Q: What does r²SCAN+rVV10 give for Al substituting for Pb in Pb2Bi2Te5 [P-3m1] (1 in 8)?
A: The lattice constant a is 4.463 Å, the lattice constant c is 18.34 Å, the mean distance from the doped site to its 3 nearest neighbours is 2.585 Å and the change in volume per atom is -0.135 %.

Q: What does GGA-PBE give for lanthanum incorporated on the strontium sublattice (La_Sr) in SrGaAlTe4 [I222, no. 23] (site fraction 1/4)?
A: The substitution energy is 0.43 eV.